First-principles data

With SevenNet-l3i5 (machine-learned potential), we obtain for Fe4Co6Pd5Pt (space group P-1) a minimum optical phonon frequency ω_min at the Γ point (imaginary modes negative) of -36.40 1/cm.

Calculations on Ni2FeGaN (space group P4/mmm) with PET-OMat-S (machine-learned potential) yield a minimum optical phonon frequency ω_min at the Γ point (imaginary modes negative) of 48.16 1/cm.

With HSE06, we obtain for HfNiAgAl (space group F-43m) a minimum optical phonon frequency ω_min at the Γ point (imaginary modes negative) of 128.8 1/cm.

With PET-MAD-S 1.6 (machine-learned potential), we obtain for AgHg2GaS4 (space group I-42m) a minimum optical phonon frequency ω_min at the Γ point (imaginary modes negative) of 23.75 1/cm.